First-principles data

1. Si(100)-(2×1), with one OH and one H on each dimer, and every OH on the same side of the row, band of the rock of CH3 bonded to Si (the highest in wavenumber of 3 such; 3 modes per cell) at the reacting site after the step O-H* + SiMe3(NMe2) → O-SiMe3* + HNMe2, 1.2 nm² cell: r2SCAN+rVV10 (remark: the product may have lower forms) intensity-weighted band center in the harmonic approximation 858 cm-1, harmonic wavenumber ν̃ of the deuterated analogue (D instead of H) 743 cm-1
2. amorphous SiO2 with 4.1 OH per nm², band of the Si-O stretch of OH bonded to Si (mixed with the motion of the slab's own bonds; 2 modes per cell) at the reacting site after the step O-H* + Si(nPr)(OMe)3 → O-Si(nPr)(OMe)2* + MeOH, 1.5 nm² cell: DFT (PBEsol) (remark: such values missed their lab check in r2SCAN+rVV10; one small patch, and a learned potential made the glass; the product may have lower forms; less sure, as it couples to atoms that were held) intensity-weighted band center in the harmonic approximation 947 cm-1
3. monoclinic HfO2 [P21/c], B on Hf's site, charge 0, C1 symmetry, local vibrational mode: the 2nd highest of 3: DFT (r2SCAN) (remark: its lab check passed, but had no case like this) ω_harm 1140 cm-1, harmonic wavenumber ν̃ after ¹¹B → ¹⁰B isotope substitution of the defect boron atom 1178 cm-1
4. beta-Si3N4 [P63/m], C on N's site next to C on Si's site, charge -3, C1 symmetry, local vibrational mode: the highest of 2 found about its light atoms, mainly a stretch of C-C: RPBE at r2SCAN's lattice (remark: further local modes may be missing) ω_harm 1452 cm-1